Computed values

Calculations on CrFe3As3 in P21/m with r²SCAN+rVV10 yield a density of 6.19 g/cm³, an energy above competing phases of 147 meV/atom, a cohesive energy of 4.01 eV/atom and a states at Fermi level of 0.54 per eV per atom.

Calculations on ScZn2Ga in Cm with r²SCAN yield a density of 6.07 g/cm³, an energy above competing phases of 21 meV/atom, a cohesive energy of 2.91 eV/atom and a states at Fermi level of 0.19 per eV per atom.

Calculations on YZr2Se in P4/nmm (NM calculation) with r²SCAN yield a density of 6.02 g/cm³, a cohesive energy of 5.40 eV/atom and a states at Fermi level of 1.064 per eV per atom.

Calculations on AgTiVO5 in Pnma with r²SCAN yield a density of 4.86 g/cm³, an energy above competing phases of 41 meV/atom and a cohesive energy of 5.67 eV/atom.

With r²SCAN, we obtain for AgMg2Ga2NOF12 in Cm a density of 3.45 g/cm³, an energy above competing phases of 26 meV/atom and a cohesive energy of 4.22 eV/atom.

Calculations on CrRuO4 in C2/m with r²SCAN+U yield a density of 5.95 g/cm³, an energy above competing phases of 6 meV/atom and a states at Fermi level of 0.33 per eV per atom.

Calculations on Cs4NaAgBi2 in C2/m with r²SCAN yield a density of 4.77 g/cm³ and a cohesive energy of 1.88 eV/atom.

With r²SCAN, we obtain for Cu3Si3B2 in P1 (no spin) a density of 4.82 g/cm³, a cohesive energy of 4.69 eV/atom and a states at Fermi level of 0.167 per eV per atom.

With r²SCAN, we obtain for Cs4(CN)I3 in Cm a density of 4.18 g/cm³, an energy above competing phases of 42 meV/atom and a cohesive energy of 3.40 eV/atom.

With r²SCAN+rVV10, we obtain for Tl2Sn2S3 in I213 a density of 5.70 g/cm³, an energy above competing phases of 112 meV/atom and a cohesive energy of 3.36 eV/atom. In experiments on Tl2Sn2S3 (monoclinic), the density is 6.54 g/cm³.

Calculations on CoRhZrTe6 in Pm with r²SCAN+rVV10 yield a density of 7.22 g/cm³, an energy above competing phases of 70 meV/atom, a cohesive energy of 4.04 eV/atom and a states at Fermi level of 0.40 per eV per atom.

Calculations on MgAlSb in P3m1 with r²SCAN+rVV10 yield a density of 3.90 g/cm³, an energy above competing phases of 59 meV/atom, a cohesive energy of 3.05 eV/atom and a states at Fermi level of 0.11 per eV per atom.

With r²SCAN, we obtain for Sr4HfV3O12 in Im-3m a density of 6.05 g/cm³, an energy above competing phases of 31 meV/atom and a cohesive energy of 6.24 eV/atom.

Calculations on Be2AlGe2N5 in C2221 with r²SCAN yield a density of 4.57 g/cm³, an energy above competing phases of 20 meV/atom and a cohesive energy of 5.21 eV/atom.

Calculations on Mn2Ir in Cmmm with r²SCAN yield a density of 12.13 g/cm³, an energy above competing phases of -21 meV/atom, a cohesive energy of 4.95 eV/atom and a states at Fermi level of 0.26 per eV per atom.

With r²SCAN+U, we obtain for Ba4Mo2ReO12 in R-3m a density of 6.78 g/cm³.

With r²SCAN, we obtain for Cu3InO6 in P-3m1 a density of 6.07 g/cm³, an energy above competing phases of 100 meV/atom, a cohesive energy of 3.94 eV/atom and a states at Fermi level of 0.04 per eV per atom.

With r²SCAN, we obtain for Y2MoO6 in C2/c (NM calculation) a density of 5.35 g/cm³ and a cohesive energy of 6.64 eV/atom.

With r²SCAN, we obtain for InTa2N2 in P3m1 a density of 12.37 g/cm³, an energy above competing phases of 371 meV/atom, a cohesive energy of 6.29 eV/atom and a states at Fermi level of 0.44 per eV per atom.

Calculations on NaCu3Mg2Ru2O12 in Pn-3 with r²SCAN+U yield a density of 5.42 g/cm³.

Calculations on AuGaGeO5 in P-1 with r²SCAN yield a density of 7.30 g/cm³ and a cohesive energy of 4.34 eV/atom.

Calculations on Ti2GeO2 in Immm with r²SCAN yield a density of 5.33 g/cm³, an energy above competing phases of 165 meV/atom, a cohesive energy of 5.92 eV/atom and a states at Fermi level of 0.45 per eV per atom.

With r²SCAN, we obtain for Sc2Pd3PtGa2 in P3m1 a density of 9.08 g/cm³, an energy above competing phases of 26 meV/atom, a cohesive energy of 4.90 eV/atom and a states at Fermi level of 0.62 per eV per atom.

With r²SCAN, we obtain for LuCo in I41/amd a density of 10.21 g/cm³, an energy above competing phases of 67 meV/atom, a cohesive energy of 4.67 eV/atom and a states at Fermi level of 0.53 per eV per atom.